Computed values

formula; symmetry; system; method; remark; result
ordered ScTe0.5S0.5; P6_3/mmc, #194; -; MACE-MPA-0 (machine-learned potential); -; heat of formation -1.57 eV per atom
ordered Ge0.4Si0.6; R-3m, #166; -; DFT-PBEsol; -; heat of formation 0.01 eV per atom
AlF6KSn; P1, #1; -; PET-MAD-S 1.6+D3(BJ) (machine-learned potential); doubtful; lowest zone-centre optic mode frequency (negative when imaginary) 37.12 cm^-1
V3Zr; Fm-3m, #225; -; DFT (r2SCAN); without LO-TO splitting; highest phonon wavenumber at q = 0 (without LO–TO splitting) 238 cm^-1
AsBiCa2Mg; Cmc2_1, #36; -; DFT-PBEsol; -; theoretical energy gap 0.37 eV
CdPtRhZn; Pmmm, #47; -; DFT-PBEsol; -; electrical resistivity at 300 K 5.0 μΩ-cm
CuNSr; P4_2/mmc, #131; -; hybrid DFT (HSE06); -; theoretical lowest direct bandgap 0.683 eV
ordered ScP0.5As0.5; R-3m, #166; -; DFT (r2SCAN); -; bulk modulus B_0 97 GPa
GaSr; C2/m, #12; -; PET-OMAD-S (machine-learned potential); -; average volume per atom 33.7 Å3/atom
ordered Ba0.5Ca0.5As; P-6m2, #187; -; optB88-vdW; -; heat of formation -1.15 eV per atom
AgAuCu2Sn2; I4mm, #107; -; MS0; -; DOS near E_F (about ±0.2 eV) 0.299 states/eV per atom
LaNiAgGa; R3m; on the lattice of LaNiCuGa; DFT-PBEsol; -; theoretical energy gap 0.00 eV